Calculated properties

argutite (GeO2), defect pair of Ga substituting for Ge and As substituting for Ge, charge state 0 by r²SCAN (remark: such values missed their lab check) → initial-state Ge 2p core-level binding-energy shift relative to the perfect crystal (single atom 4.3 Å from the defect center, lower value of the 2 inequivalent sites at that distance) -0.27 eV, initial-state Ge 2p core-level shift (CLS, binding-energy scale) from pristine bulk for one atom in the shell 4.3 Å from the defect center, higher in value of the shell's 2 site classes 0.21 eV